At the r2SCAN+rVV10 with HSE06 band edges level, SrTl(110) (Pm-3m) on a MoO<sub>3</sub>(100) (Pnma) substrate (remark: this method failed a lab check: a barrier's change between two metals on one substrate) shows an E<sub>c</sub> − E<sub>F</sub> at the interface of 0.24 eV and an E<sub>F</sub> − E<sub>v</sub> at the interface of 2.96 eV.

According to r2SCAN with HSE06 band edges, a Ru<sub>2</sub>B<sub>3</sub>/AlAs(001) Schottky contact (remark: this method failed its lab check) has an E<sub>c</sub> − E<sub>F</sub> at the interface of 0.82 eV and an E<sub>F</sub> − E<sub>v</sub> at the interface of 1.17 eV.

At the r2SCAN with HSE06 band edges level, an OsB<sub>2</sub>/Si(001) Schottky contact (remark: this method failed its lab check) shows an E<sub>c</sub> − E<sub>F</sub> at the interface of 0.52 eV and an E<sub>F</sub> − E<sub>v</sub> at the interface of 0.60 eV.

At the r2SCAN with hybrid band edges level, amorphous Al0.6Zr0.4O1.7 on monolayer MoSe2 (remark: a learned potential made the glass; this method failed its lab check) shows an electron injection barrier of 1.943 eV and a hole injection barrier of 2.895 eV.

According to r2SCAN with HSE06 band edges, W on AlP(001) (remark: this method failed a lab check: a barrier's change between two contacts on one III–V crystal; this method failed a lab check: a barrier's change between two nitrides or other such compounds on Si or Ge) has an E<sub>c</sub> − E<sub>F</sub> at the interface of 0.58 eV and an E<sub>F</sub> − E<sub>v</sub> at the interface of 1.68 eV.

According to r2SCAN+rVV10 with HSE06 band edges, Ir(111)/BeAl<sub>2</sub>O<sub>4</sub>(101) has an E<sub>c</sub> − E<sub>F</sub> at the interface of 5.03 eV.

At the r2SCAN+rVV10 with HSE06 band edges level, Fd-3m PrPt2(100) on P4/nmm WO3(001) (remark: this method failed a lab check: a barrier's change between two metals on one substrate; 4f levels left out) shows an E<sub>c</sub> − E<sub>F</sub> at the interface of -0.75 eV and an E<sub>F</sub> − E<sub>v</sub> at the interface of 2.41 eV.

According to r2SCAN+rVV10 with HSE06 band edges, 1L-TiS<sub>3</sub>/CuZn(110) (remark: this method failed a lab check: a barrier's change between two contacts, against spectra) has an E<sub>c</sub> − E<sub>F</sub> at the interface of 0.196 eV and an E<sub>F</sub> − E<sub>v</sub> at the interface of 0.919 eV.

At the r2SCAN with HSE06 band edges level, a Fe<sub>3</sub>Si/3C-SiC(001) Schottky contact (remark: this method failed its lab check) shows an E<sub>c</sub> − E<sub>F</sub> at the interface of 0.43 eV and an E<sub>F</sub> − E<sub>v</sub> at the interface of 1.79 eV.

At the r2SCAN with HSE06 band edges level, a WB<sub>2</sub>/Si(001) Schottky contact (remark: this method failed its lab check) shows an E<sub>c</sub> − E<sub>F</sub> at the interface of 0.65 eV and an E<sub>F</sub> − E<sub>v</sub> at the interface of 0.47 eV.

According to r2SCAN with HSE06 band edges, an Os/Ge(110) Schottky contact has an E<sub>c</sub> − E<sub>F</sub> at the interface of 0.33 eV and an E<sub>F</sub> − E<sub>v</sub> at the interface of 0.32 eV. When Os on Ge is measured, the Schottky barrier for electrons is 0.4 eV (300 K, n-type, highest reported value).

According to r2SCAN with HSE06 band edges, a TiSi/BeTe(110) Schottky contact (remark: this method failed a lab check: a barrier's change between two contacts on one III–V crystal; this method failed a lab check: a barrier's change between two nitrides or other such compounds on Si or Ge) has an E<sub>c</sub> − E<sub>F</sub> at the interface of 1.42 eV and an E<sub>F</sub> − E<sub>v</sub> at the interface of 0.99 eV.

According to r2SCAN+rVV10 with HSE06 band edges, monolayer WSe2 on V(100) (remark: the sheet didn't stay whole; this method failed a lab check: a barrier's change between two contacts, against spectra) has an E<sub>c</sub> − E<sub>F</sub> at the interface of 0.754 eV and an E<sub>F</sub> − E<sub>v</sub> at the interface of 0.995 eV.

At the r2SCAN with HSE06 band edges level, a V<sub>2</sub>AlC/β-Ga<sub>2</sub>O<sub>3</sub>(100) Schottky contact (remark: this method failed its lab check) shows an E<sub>c</sub> − E<sub>F</sub> at the interface of 0.04 eV and an E<sub>F</sub> − E<sub>v</sub> at the interface of 4.14 eV.

According to r2SCAN with HSE06 band edges, a VPt<sub>2</sub>/4H-SiC(0001) Schottky contact (remark: this method failed its lab check) has an E<sub>c</sub> − E<sub>F</sub> at the interface of 1.79 eV and an E<sub>F</sub> − E<sub>v</sub> at the interface of 1.34 eV.

At the r2SCAN with HSE06 band edges level, RuO2 on InAlAs2(110) (remark: this method failed a lab check: a barrier's change between two contacts on one III–V crystal; this method failed a lab check: a barrier's change between two nitrides or other such compounds on Si or Ge) shows an E<sub>c</sub> − E<sub>F</sub> at the interface of 0.76 eV and an E<sub>F</sub> − E<sub>v</sub> at the interface of 0.60 eV.